Calculated properties

crystal	case	functional	remark	energy relative to the wurtzite phase [meV per formula unit]
zinc blende AlN with Ca on 12.5% of the cation sites and compensating vacancies on 4.17% of the N sites	stress-free, one quasi-random Al42Ca6N46 cell	PBEsol	not checked against measurements	104.3
zinc blende ZnO doped with Ce on 2.08% of cation sites, charge-compensated by cation vacancies on 2.08% of cation sites	fully relaxed, single Zn$_{46}$CeO$_{48}$ SQS	LDA	not checked against measurements	13.7
iron-doped AlN, rocksalt phase, doping level 16.7% of cation sites	fully relaxed, single Al$_{40}$Fe$_{8}$N$_{48}$ SQS	r²SCAN+rVV10	this method missed its lab check; an electronic state is unsure; a structure wasn't relaxed in its final electronic state; a structure has almost no gap, so the k-mesh may be too coarse	291.6
sphalerite-type Zn$_{0.67}$Mg$_{0.33}$O with Ca occupying 16.7% of the cation sublattice	fully relaxed, single Zn$_{24}$Mg$_{16}$Ca$_{8}$O$_{48}$ SQS	r2SCAN	not checked against measurements	42.9
Zn-W codoped zincblende GaN with 6.25% and 2.08% of the cations replaced, respectively	fully relaxed, single Ga$_{44}$Zn$_{3}$WN$_{48}$ SQS	r2SCAN	not checked against measurements	3.2
layered hexagonal phase of ZnO with a calcium cation fraction of 16.7%, constrained to stay flat	fully relaxed, single Zn$_{40}$Ca$_{8}$O$_{48}$ SQS	LDA	not checked against measurements	90.1
sphalerite-type BeO with Mg occupying 25% of the cation sublattice	fully relaxed, single Be$_{36}$Mg$_{12}$O$_{48}$ SQS	HSE06 on r²SCAN+rVV10 geometries	not checked against measurements	53.1
sphalerite-type ZnS with Cd occupying 50% of the cation sublattice	fully relaxed, single Zn$_{24}$Cd$_{24}$S$_{48}$ SQS	PBEsol	not checked against measurements	-3.9